First-principles data

Task: estimate the HSE06 result for substitutional C on the O site in baddeleyite (zirconia) (charge -1, spin 1/2, on the O site with 4 Zr at a mean 2.21 Å, about C1 symmetry, nucleus: Zr with 6 O at 2.10 to 2.25 Å and 1 C at 2.24 Å, 2.24 Å from the atom with the most spin) (remark: this charge is never the stable one).
Answer: CQ(⁹¹Zr) 32.1 MHz, quadrupole asymmetry parameter 0.77, Voronoi atomic spin population ρ -0.002 electrons, s contribution to the site's PAW-sphere spin magnetisation -0.002 electrons, PAW-sphere p spin population of the atom -0.001 electrons and d contribution to the site's PAW-sphere spin magnetisation -0.005 electrons